Computed values

HfSiO4 in I41/amd, Sc on Hf's site, charge 0, spin 1/2, about C1 symmetry, nucleus: Sc with 8 O at 2.08 to 2.71 Å, part of the defect, 2.71 Å from the atom with the most spin; PBEsol on HSE06 geometries (remark: not checked against measurements; a lower, rearranged state exists); scandium-45 quadrupole coupling constant (QCC): -18.5 MHz
amorphous silicon oxycarbide with 9% C and without H, containing one interstitial Sn atom, defect charge +1, E_F at mid-gap, mean over cells (lowest-energy site in each); r²SCAN (remark: not checked against measurements; the glass is a bond-switching model; the glass settled further in some cells); solution energy referenced to bulk Sn: 2.20 eV; incorporation energy relative to an isolated Sn atom: -0.93 eV
Cl–Si(111) (one Si–Cl bond per top-layer atom), C atom (in C4H10AlO; bonded to 3 H and C; one of 2 alike) of reacted AlMe2(OiPr) (split into C4H10AlClO (with Cl from the slab, with no bond to the surface) and CH3 (on Si)), at a coverage of 0.87/nm²; HSE06 ΔSCF on r2SCAN+rVV10 geometries (remark: its lab check passed, but had no case like this; other products may be lower); E_B(C 1s) (adsorbate-free surface E_vac = 0, calibrated to one experimental line): 289.58 eV
an extra Pt atom in amorphous Ta36Si14N50, relaxed from the largest voids, mean over sites; RPBE on r2SCAN geometries (remark: the same calculation in r2SCAN missed its lab check; a learned potential made the glass; the glass settled further at some sites; an estimate, as the glass settled further at some sites; single hops understate the barrier to diffusion); E_sol at the TS of the minimum-barrier hop (vs. bulk Pt): 1.53 eV
monoclinic HfO₂ in P2₁/c, no. 14, complex formed by a Sc atom occupying a Hf lattice site and Li in an interstitial position, charge +1, spin 1/2, about C1 symmetry, nucleus: O with 1 Li at 2.07 Å, 2 Hf at 2.08 to 2.16 Å and 1 Sc at 2.10 Å, 2.62 Å from the atom with the most spin; r2SCAN on HSE06 geometries; ¹⁷O C_Q: -2.37 MHz; site spin magnetisation (Voronoi-cell integration): 0.109 electrons
water attack that cleaves the Ge–N bond of the oxidized germanium nitride surface model GeF₃-NHGe(OH)₃ in an aqueous medium, neat H₂O, associative path, 3 added explicit H₂O; LC-ωPBE-D3(BJ)/SMD//B3LYP-D4 (remark: this method missed its lab check); free energy of the pre-reaction complex with respect to the isolated reactants at 25 °C: 12.9 kJ/mol; G(first intermediate, adduct) − G(separated reactants) at 25 °C: -12.7 kJ/mol; relative free energy at 25 °C of the adduct formed as the second intermediate, with the sum of the isolated reactants set to zero: -24.4 kJ/mol; Gibbs free energy of TS3 (H transfer) relative to the separated reactants at 25 °C: -17.8 kJ/mol; Int3 adduct free energy vs. free reactants (25 °C): -32.0 kJ/mol; TS4 Gibbs free energy w.r.t. reactants at infinite separation (Ge–O bond making, 25 °C): -18.8 kJ/mol
amorphous In-Ga-Zn oxide (In:Ga:Zn = 2:1:3), O atom (bonded to 1 In and 3 Zn; 2.93 Å from the defect) at an O vacancy holding one H (charge -1; as H on metal; the missing O was bonded to 3 In and 1 Zn; nearest metals In at 2.0 Å, Zn at 2.4 Å, In at 2.4 Å, In at 2.5 Å and Zn at 2.9 Å); r²SCAN (remark: such values missed their lab check; a learned potential made the glass; metals trap two of the electrons, and in HSE06 such forms are almost never as stable as charge +1; includes a lasting rearrangement of the glass); nuclear quadrupole coupling constant C_Q of ¹⁷O: 2.79 MHz; η (EFG): 0.75
bare β-Si3N4(0001), Si atom (bonded to 3 C and N; Si-C 1.85 to 1.89 Å, Si-N 1.89 Å) of intact adsorbed SiMe3(NHSiMe3), coverage 0.67 per nm²; r2SCAN+rVV10 (remark: the surface is metastable, as it has a lower form; at best metastable, as a reacted form is lower); Δz above the uppermost heavy atom of the adsorbate-free surface: 2.6 Å
amorphous indium-zinc oxide (1:5 In:Zn), O atom (bonded to 1 In and 3 Zn; 2.73 Å from the defect) (the higher in shift of 2 such) at interstitial H (charge -1; as H on metal; nearest metals Zn at 1.6 Å, Zn at 1.9 Å, Zn at 2.1 Å, Zn at 3.0 Å and Zn at 3.1 Å); r²SCAN (remark: not checked against measurements; a learned potential made the glass; usually not the lowest form at this charge; without the cell's charged background, about 0.2 eV higher per unit of positive charge; with the core hole its sign may differ); initial-state chemical shift of the O 1s binding energy from its mean in the defect-free film: -0.03 eV; O 1s binding energy shift in the initial-state approximation, relative to the same atom without the defect: 0.00 eV
the reaction Hf(NH)Br3* → Hf(NH)Br2* + Br* on Hf/N-terminated HfN(100); rev-vdW-DF2 (remark: this method puts whole depositions too far uphill); ΔE of reaction with adsorbates at infinite separation: 0.63 eV
Ga₃AlP₄ in P4̄3m, no. 215, Pt atom occupying an Al lattice site, atomically ordered alloy; DD-RSH-CAM (remark: spin-orbit coupling matters here, and is left out; less sure for a partly filled d or f shell; a lower state may be missing); (1−/2−) level relative to the valence band maximum: 1.75 eV; (1−/2−) level's depth below the conduction band minimum: 0.62 eV
reaction NiCp2* → Ni(cyclo[CCHCHCHCH])(Cp)* + H* on Ni/Si-terminated NiSi(111) precovered with 5.2 Cl per nm², periodic surface cell of 1.54 square nanometres; RPBE//rev-vdW-DF2 (remark: the layer rearranges into a higher form than its reference, and a lower one may exist; the search may have missed a lower arrangement of the layer; the reactant is unbound in this method, so this means little); barrier height from the adsorbed reactant to the transition state: 1.20 eV
baddeleyite (ZrO₂), Ni atom occupying a Zr lattice site, charge +1, spin 1/2, about C1 symmetry, nucleus: O with 1 Ni at 1.93 Å and 2 Zr at 2.42 to 2.47 Å, with the most spin; HSE06 (remark: a lower, rearranged state exists); ¹⁷O principal hyperfine coupling constant (smallest in magnitude): 65.8 MHz; principal component of A(¹⁷O) with the second-largest magnitude: 84.0 MHz; principal component of A(¹⁷O) with the largest absolute value: -321 MHz; core-polarization contribution to the ¹⁷O isotropic hyperfine coupling constant: 120 MHz
Ni, substitutional S; RPBE (remark: this method missed its lab check); lowest principal elastic dipole moment (positive sign: defect expands the lattice): 2.2 eV; P_2, elastic dipole tensor eigenvalue with P_1 ≤ P_2 ≤ P_3 (positive for expansion): 2.2 eV; highest principal component of the elastic dipole tensor, P_max (positive for expansion of the host): 3.4 eV
hexagonal La2O3 in P-3m1, Hf on La's site next to interstitial H, charge -1, spin 1/2, about Cs symmetry, nucleus: La with 7 O at 2.34 to 2.76 Å, 3.75 Å from the atom with the most spin; DD-PBE0 on HSE06 geometries (remark: hardly checked against measurements for such a metal; a lower, rearranged state exists; the cell is far too small for this state; the orbital term is left out, and may be large; the isotropic part lacks core polarization); ¹³⁹La isotropic hyperfine coupling constant: 17.3 MHz; b(¹³⁹La) (A∥ = a_iso + 2b): 5.64 MHz
single Ta atom on suspended 1H-MoS₂ monolayer with a nearest opposite-face pair of S vacancies at 6% biaxial tension; HSE06+rVV10 on r2SCAN+rVV10 geometries (remark: not checked against measurements; leaving the opening costs more); E_b for penetration through the sheet, from the landing site: 1.15 eV
H_i near the interfaces of ZrO₂ with a SiO₂ interlayer on Si(001), 1.3 Å into the amorphous SiO2 from interface 1, the upper (001) face of Si against SiO2, bonded to 1 O at charge +1, bonded to 1 Si at charge -1; HSE06 (remark: one site in one model; its rebonding leaves an atom further out short of a bond; this method missed its lab check; includes rebonding); vertical transition level relative to the Si valence band maximum, q = 0 → +1: 0.20 eV; relaxation energy after the vertical transition from charge 0 to +1: 0.32 eV; mass-weighted distortion ΔQ (+1/0): 6.9 amu^½ Å
W migration along the hcp Ru (202̄1)[12̄10] symmetric tilt GB; r²SCAN (remark: this method missed its lab check); Q = E_f + E_m along [12̄10] (E_f = 0 if no defect must form): 3.16 eV; Q = E_f + E_m along [101̄4̄] (E_f = 0 if no defect must form): 4.39 eV; activation energy in the easiest direction minus the bulk value: -2.11 eV; effective boundary activation energy with segregation, Q_gb + E_seg, minus the bulk activation energy (lowest-Q direction): -2.31 eV
clean CoSi₂(111) with the surface stacking sequence Si/Co/Si, Cl atom (bonded to W; Cl-W 2.30 Å) of intact adsorbed WCl5, at a coverage of 0.91/nm²; r2SCAN+rVV10 (remark: may be in another magnetic state; at best metastable, as a reacted form is lower); Δz above the uppermost heavy atom of the adsorbate-free surface: 2.4 Å
4H-SiC(0001) with a full H monolayer on the surface Si atoms, after 3.1 nm⁻² of the H have been replaced by Br, in-plane supercell area: 0.98 nm2; RPBE//r2SCAN+rVV10 (remark: on the hexagonally stacked one of this polytype's two terraces; r2SCAN+rVV10 missed its lab check on level shifts); modification-induced vacuum level shift, measured against the potential deep inside the slab: 0.31 eV
AlN, complex formed by a Zn atom occupying an Al lattice site and a Zn atom occupying an Al lattice site, charge 0, spin 1, about Cs symmetry, nucleus: N with 3 Al at 1.85 to 1.89 Å and 1 Zn at 1.97 Å, 3.24 Å from the atom with the most spin, mean of 2 alike; HSE06 (remark: sensitive to the k-mesh); atomic p spin population ρ_p (PAW sphere): 0.043 electrons
a-InGaZnO₄ (low density, 5.53 g/cc), O atom (neighbours Ga at 1.80 Å (which has 4 O), Ga at 1.83 Å (4 O), In at 2.17 Å (6 O)), quenched structure 7, no defects, broadening of 1 eV, energy axis shifted so the ZnO peak matches experiment; r2SCAN with half a core hole (remark: such values missed their lab check; a learned potential made the glass); photon energy at which the O K-edge absorption cross section first reaches 0.25 Mb: 532.60 eV; center of mass of the O K-edge XAS spectrum between 528 and 548 eV: 539.43 eV; oxygen K-edge absorption peak energy (1st of 2 peaks): 537.2 eV; hν at the 2nd of 2 O K-edge absorption maxima: 539.2 eV
layered hexagonal AlN co-doped with 8.33 cat% Ca and 8.33 cat% Hf, held flat, epitaxially strained to the (0001) plane of the wurtzite phase at -2% biaxial strain, single Al₄₀Ca₄Hf₄N₄₈ SQS; PBEsol (remark: not checked against measurements); energy above the wurtzite film: 470.4 meV per formula unit
the reaction Si2H6* + Cl* → SiH3SiH2* + HCl* on Si-terminated MnP-type RhSi(011) (axes b < a < c) precovered with 8.8 Cl per nm², 1.58 nm² cell; rev-vdW-DF2 (remark: not checked against measurements; an adsorbed state may be short-lived); ΔE of reaction with adsorbates at infinite separation: -0.38 eV
amorphous indium-gallium oxide (2:1 In:Ga), O atom (bonded to 2 In and 2 Ga; 2.57 Å from the defect) at an O vacancy holding two H (charge 0; as two H on metals; the missing O was bonded to 4 In; nearest metals In at 2.2 Å, In at 2.2 Å, In at 2.3 Å, In at 2.4 Å and Ga at 3.7 Å); r²SCAN (remark: not checked against measurements; a learned potential made the glass; with the core hole its sign may differ); initial-state chemical shift of the O 1s binding energy from its mean in the defect-free film: 0.44 eV; O 1s binding energy shift in the initial-state approximation, relative to the same atom without the defect: 0.03 eV
V_O filled by one H in amorphous In-Ga-O, In:Ga = 1:2, averaged over 3 sites with neighbourhood 1 In + 3 Ga; HSE06 (remark: a learned potential made the glass; not checked against measurements; leaves out levels buried in the valence band; some of its traps are shallow in r2SCAN, and may ionise in a larger cell); position of the filled Kohn-Sham defect state relative to the CBM, q = -1: -0.88 eV
hydroxylated rutile SnO₂(110) with terminal OH at 4.7 nm⁻² and bridging OH at 4.7 nm⁻², reaction OH* + H2S → SH* + H2O (surface group's replacement), 1.29 nm² simulation cell; RPBE//r2SCAN+rVV10 (remark: not checked against measurements; sensitive to the slab's thickness); energy barrier measured from the adsorbed state: 1.33 eV; E_TS relative to separated reactants: 1.35 eV; reverse barrier from the adsorbed products: 1.26 eV
gaseous AsMe2(SiMe3), name: dimethyl(trimethylsilyl)arsine; ωB97X-D3(BJ); center-to-ligand As-C separation: 1.967 Å; As–Si interatomic distance: 2.344 Å; ∠C–As–C: 98 degrees; θ_C-As-Si: 97 degrees
zinc-blende InP in F-43m, N on P's site next to O on P's site, charge -1, atom: N with 4 In at 2.20 to 2.34 Å, part of the defect; PBEsol ΔSCF on r2SCAN geometries (remark: such values missed their lab check; one k-point can split like atoms by about 0.3 eV); N 1s BE shift referenced to the nitrogen-on-phosphorus defect with charge 0: -0.64 eV
α-quartz GeO2 in P3121, vacancy of O, net spin 1 μB at charge +1 and 0 μB at charge 0, in a metastable form at charge 0; HSE06 (remark: one charge is never the lowest (negative U); such values missed their lab check); full width at half maximum of the emission band at 0 K for hole capture at charge 0: 0.52 eV
a 2-atom Re cluster on Mo(110), with half a layer of O in threefold hollows (2×1), lowest form found, including any reaction with the surface; r2SCAN+rVV10 (remark: this method missed its lab check; it reacts with the surface, and a lower structure may well be missing); energy gain per atom on clustering of isolated adatoms (positive if clustering is favourable): 1.17 eV; E_f/atom, referenced to the bulk metal: 2.02 eV; E_b = (E_slab + n E_atom − E_cluster/slab)/n: 5.94 eV
•Si≡Si3 defect near the Al₂O₃/Si(001) interface, 0.5 Å into the Si from interface 2, the lower (001) face of Si against Al2O3, total charge 0, reaction: Si-F + H2O → Si-OH + HF; HSE06 (remark: one path at one site in one model; an end point may not be fully relaxed; the path dips below its end; not checked against measurements); reaction energy (negative = exothermic): 0.43 eV